Computed values

Compound, Space group, System, Theory, Remark, Result
BaIrIn4, Pmma, "r2SCAN structure, axes b < c < a", r²SCAN with spin–orbit coupling, -, "specific Sharvin conductance, (111) plane 0.282 ×10¹⁵ S/m²"
Sn7Os3, Im-3m, r²SCAN geometry, LAK, -, "specific Sharvin conductance, (001) plane 0.304 ×10¹⁵ S/m²; specific Sharvin conductance, (110) plane 0.306 ×10¹⁵ S/m²; specific Sharvin conductance, (111) plane 0.313 ×10¹⁵ S/m²"
Cu4Na3S4, Pbam, "after r2SCAN structural relaxation, unit cell with c < a < b", LAK, -, "specific Sharvin conductance, (001) plane 0.343 ×10¹⁵ S/m²; specific Sharvin conductance, (100) plane 0.0276 ×10¹⁵ S/m²; specific Sharvin conductance, (010) plane 0.0204 ×10¹⁵ S/m²; specific Sharvin conductance, (110) plane 0.0267 ×10¹⁵ S/m²; specific Sharvin conductance, (101) plane 0.306 ×10¹⁵ S/m²; specific Sharvin conductance, (011) plane 0.333 ×10¹⁵ S/m²"
CuY2Ge6, Amm2, r2SCAN-optimized geometry with lattice parameters b < a < c, PBEsol, -, "specific Sharvin conductance, (111) plane 0.323 ×10¹⁵ S/m²"
Chevrel-phase Mo6TlS8, -, r²SCAN geometry, HSE06, -, "specific Sharvin conductance, (0001) plane 0.193 ×10¹⁵ S/m²; specific Sharvin conductance, (10-10) plane 0.193 ×10¹⁵ S/m²; specific Sharvin conductance, (11-20) plane 0.192 ×10¹⁵ S/m²; specific Sharvin conductance, (10-11) plane 0.193 ×10¹⁵ S/m²"
Bi5HfLa3, P63/mcm, r²SCAN geometry, LAK, "without dispersion, so weakly bound layers or chains may lie too far apart", "specific Sharvin conductance, (0001) plane 0.271 ×10¹⁵ S/m²; specific Sharvin conductance, (10-10) plane 0.107 ×10¹⁵ S/m²; specific Sharvin conductance, (11-20) plane 0.108 ×10¹⁵ S/m²; specific Sharvin conductance, (10-11) plane 0.236 ×10¹⁵ S/m²"
Cd3Y, Fm-3m, r²SCAN geometry, r²SCAN with spin–orbit coupling, -, "specific Sharvin conductance, (001) plane 0.452 ×10¹⁵ S/m²; specific Sharvin conductance, (110) plane 0.480 ×10¹⁵ S/m²; specific Sharvin conductance, (111) plane 0.515 ×10¹⁵ S/m²"
L12 zirconium trialuminide, Pm-3m, r²SCAN geometry, PBEsol, -, "specific Sharvin conductance, (001) plane 0.787 ×10¹⁵ S/m²; specific Sharvin conductance, (110) plane 0.785 ×10¹⁵ S/m²; specific Sharvin conductance, (111) plane 0.778 ×10¹⁵ S/m²"
Pt2CaGe2, P4/nmm, -, r²SCAN, not checked against measurements; the lattice has imaginary phonons at 295 K in one or more functionals, "specific Sharvin conductance, (001) plane 0.178 ×10¹⁵ S/m²; specific Sharvin conductance, (100) plane 0.683 ×10¹⁵ S/m²; specific Sharvin conductance, (110) plane 0.684 ×10¹⁵ S/m²; specific Sharvin conductance, (101) plane 0.636 ×10¹⁵ S/m²; specific Sharvin conductance, (111) plane 0.657 ×10¹⁵ S/m²; direction-averaged specific Sharvin conductance 0.554 ×10¹⁵ S/m²"
D019 Al3Y, P63/mmc, r2SCAN structure, PBEsol, -, "specific Sharvin conductance, (0001) plane 0.566 ×10¹⁵ S/m²; specific Sharvin conductance, (10-10) plane 0.308 ×10¹⁵ S/m²; specific Sharvin conductance, (11-20) plane 0.316 ×10¹⁵ S/m²; specific Sharvin conductance, (10-11) plane 0.485 ×10¹⁵ S/m²"
PbZr2C MAX phase, -, r²SCAN geometry, r²SCAN, -, "specific Sharvin conductance, (0001) plane 0.272 ×10¹⁵ S/m²; specific Sharvin conductance, (10-10) plane 0.622 ×10¹⁵ S/m²; specific Sharvin conductance, (11-20) plane 0.621 ×10¹⁵ S/m²; specific Sharvin conductance, (10-11) plane 0.617 ×10¹⁵ S/m²"
NbIr, Pmma, -, HSE06, not checked against measurements; the lattice has imaginary phonons at 295 K in one or more functionals, "specific Sharvin conductance, (111) plane 0.972 ×10¹⁵ S/m²; direction-averaged specific Sharvin conductance 0.873 ×10¹⁵ S/m²"
SnAuCu, I4/mmm, -, r²SCAN with spin–orbit coupling, not checked against measurements, "specific Sharvin conductance, (001) plane 0.507 ×10¹⁵ S/m²; specific Sharvin conductance, (100) plane 0.744 ×10¹⁵ S/m²; specific Sharvin conductance, (110) plane 0.720 ×10¹⁵ S/m²; specific Sharvin conductance, (101) plane 0.743 ×10¹⁵ S/m²; specific Sharvin conductance, (111) plane 0.721 ×10¹⁵ S/m²; direction-averaged specific Sharvin conductance 0.676 ×10¹⁵ S/m²"
Zn5Ba, Cmcm, "DFT structure at the r2SCAN level, a axis longest and c shortest", HSE06, -, "specific Sharvin conductance, (001) plane 0.449 ×10¹⁵ S/m²; specific Sharvin conductance, (100) plane 0.327 ×10¹⁵ S/m²; specific Sharvin conductance, (010) plane 0.378 ×10¹⁵ S/m²; specific Sharvin conductance, (110) plane 0.357 ×10¹⁵ S/m²; specific Sharvin conductance, (101) plane 0.433 ×10¹⁵ S/m²; specific Sharvin conductance, (011) plane 0.431 ×10¹⁵ S/m²"
Ga5Ta6, P63/mmc, r²SCAN geometry, r²SCAN with spin–orbit coupling, -, "specific Sharvin conductance, (0001) plane 0.355 ×10¹⁵ S/m²; specific Sharvin conductance, (10-10) plane 0.301 ×10¹⁵ S/m²; specific Sharvin conductance, (11-20) plane 0.303 ×10¹⁵ S/m²; specific Sharvin conductance, (10-11) plane 0.351 ×10¹⁵ S/m²"
Zr2Ga, I4/mcm, r2SCAN structure, HSE06, -, "specific Sharvin conductance, (001) plane 0.667 ×10¹⁵ S/m²; specific Sharvin conductance, (100) plane 0.504 ×10¹⁵ S/m²; specific Sharvin conductance, (110) plane 0.495 ×10¹⁵ S/m²; specific Sharvin conductance, (101) plane 0.678 ×10¹⁵ S/m²; specific Sharvin conductance, (111) plane 0.641 ×10¹⁵ S/m²"
MnP-type nickel monosilicide, Pnma, r2SCAN-optimized geometry with lattice parameters b < a < c, PBEsol, -, "specific Sharvin conductance, (111) plane 0.621 ×10¹⁵ S/m²"
Ga2RuLi, Fm-3m, -, LAK, not checked against measurements, "specific Sharvin conductance, (001) plane 0.850 ×10¹⁵ S/m²; specific Sharvin conductance, (110) plane 0.851 ×10¹⁵ S/m²; specific Sharvin conductance, (111) plane 0.846 ×10¹⁵ S/m²; direction-averaged specific Sharvin conductance 0.851 ×10¹⁵ S/m²"
LaCu2Sn2, P4/nmm, r2SCAN structure, PBEsol, -, "specific Sharvin conductance, (001) plane 0.337 ×10¹⁵ S/m²; specific Sharvin conductance, (100) plane 0.477 ×10¹⁵ S/m²; specific Sharvin conductance, (110) plane 0.458 ×10¹⁵ S/m²; specific Sharvin conductance, (101) plane 0.467 ×10¹⁵ S/m²; specific Sharvin conductance, (111) plane 0.454 ×10¹⁵ S/m²"
In6Au4Rb, P-6m2, r²SCAN geometry, PBEsol, -, "specific Sharvin conductance, (0001) plane 0.513 ×10¹⁵ S/m²; specific Sharvin conductance, (10-10) plane 0.363 ×10¹⁵ S/m²; specific Sharvin conductance, (11-20) plane 0.367 ×10¹⁵ S/m²; specific Sharvin conductance, (10-11) plane 0.486 ×10¹⁵ S/m²"
W2CoB2, Immm, -, TASK, not checked against measurements, "specific Sharvin conductance, (001) plane 0.552 ×10¹⁵ S/m²; specific Sharvin conductance, (100) plane 0.735 ×10¹⁵ S/m²; specific Sharvin conductance, (010) plane 0.819 ×10¹⁵ S/m²; specific Sharvin conductance, (110) plane 0.750 ×10¹⁵ S/m²; specific Sharvin conductance, (101) plane 0.709 ×10¹⁵ S/m²; specific Sharvin conductance, (011) plane 0.751 ×10¹⁵ S/m²"
Al8Cu4Y, I4/mmm, r²SCAN geometry, r²SCAN, -, "specific Sharvin conductance, (001) plane 0.453 ×10¹⁵ S/m²; specific Sharvin conductance, (100) plane 0.408 ×10¹⁵ S/m²; specific Sharvin conductance, (110) plane 0.439 ×10¹⁵ S/m²; specific Sharvin conductance, (101) plane 0.439 ×10¹⁵ S/m²; specific Sharvin conductance, (111) plane 0.435 ×10¹⁵ S/m²"
niobium tin carbide MAX phase, -, -, r²SCAN with spin–orbit coupling, not checked against measurements, "specific Sharvin conductance, (0001) plane 0.447 ×10¹⁵ S/m²; specific Sharvin conductance, (10-10) plane 0.717 ×10¹⁵ S/m²; specific Sharvin conductance, (11-20) plane 0.705 ×10¹⁵ S/m²; specific Sharvin conductance, (10-11) plane 0.710 ×10¹⁵ S/m²; direction-averaged specific Sharvin conductance 0.643 ×10¹⁵ S/m²"
Heusler InPd2Lu, -, r²SCAN geometry, LAK, -, "specific Sharvin conductance, (001) plane 0.699 ×10¹⁵ S/m²; specific Sharvin conductance, (110) plane 0.745 ×10¹⁵ S/m²; specific Sharvin conductance, (111) plane 0.789 ×10¹⁵ S/m²"
α-titanium silicon carbide, -, -, TASK, not checked against measurements, "specific Sharvin conductance, (0001) plane 0.484 ×10¹⁵ S/m²; specific Sharvin conductance, (10-10) plane 0.472 ×10¹⁵ S/m²; specific Sharvin conductance, (11-20) plane 0.475 ×10¹⁵ S/m²; specific Sharvin conductance, (10-11) plane 0.482 ×10¹⁵ S/m²; direction-averaged specific Sharvin conductance 0.506 ×10¹⁵ S/m²"
In2AuNa, Cmcm, "crystal structure from r2SCAN, cell edges a, c, b in order of increasing length", HSE06, -, "specific Sharvin conductance, (111) plane 0.430 ×10¹⁵ S/m²"
La2Li2Si3, Cmcm, "crystal structure from r2SCAN, cell edges a, c, b in order of increasing length", r²SCAN with spin–orbit coupling, -, "specific Sharvin conductance, (001) plane 0.102 ×10¹⁵ S/m²; specific Sharvin conductance, (100) plane 0.0981 ×10¹⁵ S/m²; specific Sharvin conductance, (010) plane 0.0568 ×10¹⁵ S/m²; specific Sharvin conductance, (110) plane 0.0974 ×10¹⁵ S/m²; specific Sharvin conductance, (101) plane 0.100 ×10¹⁵ S/m²; specific Sharvin conductance, (011) plane 0.0983 ×10¹⁵ S/m²"
LaPtIn, P-62m, r2SCAN structure, r²SCAN, -, "specific Sharvin conductance, (0001) plane 0.487 ×10¹⁵ S/m²; specific Sharvin conductance, (10-10) plane 0.339 ×10¹⁵ S/m²; specific Sharvin conductance, (11-20) plane 0.339 ×10¹⁵ S/m²; specific Sharvin conductance, (10-11) plane 0.464 ×10¹⁵ S/m²"
PtCaAs, I41md, r²SCAN geometry, LAK, -, "specific Sharvin conductance, (001) plane 0.166 ×10¹⁵ S/m²; specific Sharvin conductance, (100) plane 0.325 ×10¹⁵ S/m²; specific Sharvin conductance, (110) plane 0.365 ×10¹⁵ S/m²; specific Sharvin conductance, (101) plane 0.325 ×10¹⁵ S/m²; specific Sharvin conductance, (111) plane 0.365 ×10¹⁵ S/m²"
Ni2Ga3, P-3m1, -, r²SCAN, not checked against measurements, "specific Sharvin conductance, (0001) plane 0.463 ×10¹⁵ S/m²; specific Sharvin conductance, (10-10) plane 0.608 ×10¹⁵ S/m²; specific Sharvin conductance, (11-20) plane 0.597 ×10¹⁵ S/m²; specific Sharvin conductance, (10-11) plane 0.577 ×10¹⁵ S/m²; direction-averaged specific Sharvin conductance 0.564 ×10¹⁵ S/m²"
NiAl3, Pnma, -, r²SCAN, not checked against measurements, "specific Sharvin conductance, (001) plane 0.481 ×10¹⁵ S/m²; specific Sharvin conductance, (100) plane 0.431 ×10¹⁵ S/m²; specific Sharvin conductance, (010) plane 0.545 ×10¹⁵ S/m²; specific Sharvin conductance, (110) plane 0.498 ×10¹⁵ S/m²; specific Sharvin conductance, (101) plane 0.463 ×10¹⁵ S/m²; specific Sharvin conductance, (011) plane 0.495 ×10¹⁵ S/m²"
BaPt2, Fd-3m, r2SCAN structure, r²SCAN, -, "specific Sharvin conductance, (001) plane 0.368 ×10¹⁵ S/m²; specific Sharvin conductance, (110) plane 0.369 ×10¹⁵ S/m²; specific Sharvin conductance, (111) plane 0.364 ×10¹⁵ S/m²"